Calculated properties

MgSe8Zn7 (space group F-43m), Pt-on-Mg substitution, an ordered alloy, in the growth that favours it most, with chemical potentials relative to the elements of -0.21 eV for Pt and -2.36 eV for Mg by r²SCAN with HSE06 band edges (remark: not checked against measurements) -> formation energy with Fermi level at valence band top (charge +2) 1.03 eV, formation energy with Fermi level at valence band top (charge +1) 1.11 eV, formation energy with Fermi level at valence band top (charge 0) 1.95 eV, formation energy with Fermi level at valence band top (charge -1) 3.75 eV, formation energy with Fermi level at valence band top (charge -2) 6.06 eV, formation energy with Fermi level in mid gap 1.95 eV
4H-CSi, N interstitial complexed with a Ti-on-Si substitution, 4H polytype, charge -1, on the Si site with 4 C at 1.88 to 1.89 Å and the C site with 4 Si at 1.88 to 1.90 Å, atom: C with 1 N at 1.38 Å, 2 Si at 1.79 Å and 1 Ti at 2.06 Å, 1.4 Å from the defect by PBEsol ΔSCF on r²SCAN geometries (remark: such values missed their lab check) -> core-level C 1s binding-energy shift (relative to the same site in the perfect crystal) -0.86 eV, core-level C 1s binding-energy shift (relative to the mean over C's sites in the perfect crystal) -0.89 eV
aqueous-phase scission of the germanium–silicon bond in GeH2(SiH3)-SiH3 (a molecular model for SiGe) by the OH⁻ ion, 4 further explicit waters, etchant at 1 mol/L, direct path with no adduct by PBE0-D3(BJ)/SMD//B3LYP-D4 (remark: this method missed its lab check; no saddle was found, so a constrained structure stands in for it) -> Gibbs energy of the first transition state relative to the separated reactants (Ge-O forms, Ge-Si breaks and H transfer, 25 °C) 122.9 kJ/mol
AlAs (F-43m) at a substitutional O doping level of 6.8×10²⁰ cm⁻³ (As-site dopant fraction x = 3.12%), periodic array of neutral dopants, at the undoped r2SCAN lattice, site symmetry 3m, no spin-orbit coupling by TASK on r²SCAN geometries (remark: not checked against measurements) -> shift on doping of the lowest level into which the conduction band edge splits (minority spin) -0.266 eV, spectral weight of the lowest level into which the conduction band edge splits (minority spin) 16 %, shift on doping of the second-lowest level into which the conduction band edge splits (minority spin) 0.031 eV, spectral weight of the second-lowest level into which the conduction band edge splits (minority spin) 65 %, shift on doping of the third-lowest level into which the conduction band edge splits (minority spin) 0.344 eV, spectral weight of the third-lowest level into which the conduction band edge splits (minority spin) 16 %
Ca atom inserted into amorphous Zn2SiO4, mean over cells' lowest sites by PBEsol on r²SCAN geometries (remark: not checked against measurements; a learned potential made the glass; charge or spin leaves the guest in some cells; a charge between them is left out, as it didn't stay on the guest) -> transition level above valence band (+2/0) 2.26 eV
HfO4Zr (space group Pc), Ag-on-Hf substitution, net spin 1 μB at charge -2 and 0 μB at charge -3 by HSE06 + one-dimensional multiphonon theory (remark: the host also self-traps holes; other routes probably dominate; depends on where the coupling is taken; such values missed their lab check badly, and real capture can be far faster) -> direct multiphonon capture cross-section at 300 K (hole capture at charge -3) 3.2e-21 cm², direct multiphonon capture cross-section at 150 K (hole capture at charge -3) 8e-22 cm², direct multiphonon capture cross-section at 450 K (hole capture at charge -3) 2.3e-20 cm², direct multiphonon capture coefficient at 300 K (hole capture at charge -3) 2.4e-14 cm³/s, activation energy of the capture cross-section near 300 K (hole capture at charge -3) 0.10 eV
diamond (C), lattice vacancy complexed with substitutional Sn, charge 0, spin 1, about D3d symmetry, nucleus: C with 4 C at 1.51 to 1.56 Å, 1.51 Å from the atom with the most spin, mean of 12 alike by HSE06 hybrid DFT -> isotropic ¹³C hyperfine coupling a -4.53 MHz, axial ¹³C hyperfine coupling b (A∥ = a + 2b) 0.67 MHz, net spin on the atom (in its Voronoi cell) 0.004 electrons, net s spin on the atom (in its PAW sphere) -0.001 electrons, net p spin on the atom (in its PAW sphere) 0.001 electrons
cleavage of the Si–H bond in the SiH2(GeH3)–H cluster model of SiGe by NH2O⁻ in aqueous solution, 3 further explicit waters, etchant at 1 mol/L, associative path by ωB97M-V/C-PCM//B3LYP-D4 (remark: this method missed its lab check) -> Gibbs energy of the reactant complex relative to the separated reactants (25 °C) 37.2 kJ/mol, Gibbs energy of the intermediate relative to the separated reactants (adduct, 25 °C) -6.6 kJ/mol, Gibbs energy of the second transition state relative to the separated reactants (Si-H breaks and H transfer, 25 °C) 64.7 kJ/mol, Gibbs energy of the product complex relative to the separated reactants (25 °C) -62.5 kJ/mol